[r²SCAN] UOs3B2 (P6/mmm): average interband dielectric loss factor ε″ over the 800–2500 nm band = 39